Within r2SCAN+U, Ba2Mo3O10 (space group C2/m, #12) is found to have a shear modulus of 55 GPa and a Young's modulus of 141 GPa.
Er5CuS4 (space group I4/m) was studied in r2SCAN+rVV10, where its shear modulus equals 59 GPa and its Young's modulus equals 146 GPa.
Within PBEsol, CrO6Pb3 (space group Cmc21, #36) is found to have a shear modulus of 14 GPa and a Young's modulus of 38 GPa.
Within r2SCAN, MgZrAl2 (space group P4/mmm) is found to have a shear modulus of 75 GPa and a Young's modulus of 178 GPa.
Ge5Ni3Pr2 (space group Ibam, #72) was studied in r2SCAN, where its shear modulus equals 62 GPa and its Young's modulus equals 157 GPa.
AsHfTa (space group Pnma, #62) was studied in r2SCAN, where its shear modulus equals 93 GPa and its Young's modulus equals 239 GPa.
Within r2SCAN, Ge6NiY2 (space group Cmce, #64) is found to have a shear modulus of 72 GPa and a Young's modulus of 174 GPa.
BCs3S3 (space group P21/c, #14) was studied in r2SCAN, where its shear modulus equals 7 GPa and its Young's modulus equals 19 GPa.
YMn6Sn6 (Y166) (space group P6/mmm, #191) was studied in r2SCAN, where its shear modulus equals 48 GPa and its Young's modulus equals 113 GPa.
IrTm3 (space group Pnma, #62) was studied in r2SCAN, where its shear modulus equals 27 GPa and its Young's modulus equals 72 GPa.
AsNTi3 (space group Cmcm, #63) was studied in r2SCAN, where its shear modulus equals 103 GPa and its Young's modulus equals 262 GPa.
Within r2SCAN, Hf2Se (dihafnium selenide) (space group Pnnm, #58) is found to have a shear modulus of 71 GPa and a Young's modulus of 180 GPa.
LaSn2Tl (space group P4/mmm, #123) was studied in r2SCAN+rVV10, where its shear modulus equals 33 GPa and its Young's modulus equals 84 GPa.
Sr2Cu2ThSe5 (space group C2/m) was studied in r2SCAN+rVV10, where its shear modulus equals 26 GPa and its Young's modulus equals 67 GPa.
Br6InSb (space group C2, #5) was studied in r2SCAN+rVV10, where its shear modulus equals 8 GPa and its Young's modulus equals 19 GPa.
AsCd2Sb3Sn2 (space group C2, #5) was studied in r2SCAN+rVV10, where its shear modulus equals 21 GPa and its Young's modulus equals 55 GPa.